According to HSE06, silver at an interstitial site (Ag_i) in monoclinic HfO2 (charge 0, spin 1/2, about C1 symmetry, nucleus: Hf with 7 O at 2.06 to 2.27 Å and 1 Ag at 2.75 Å, 2.75 Å from the atom with the most spin) (remark: hardly checked against measurements for such a metal; this charge is never the stable one; the orbital term is left out, and may be large; the isotropic part lacks core polarization) has a ¹⁷⁷Hf Fermi contact hyperfine interaction of 5.67 MHz and a dipolar ¹⁷⁷Hf hyperfine coupling constant T (A∥ = a_iso + 2T) of 4.59 MHz.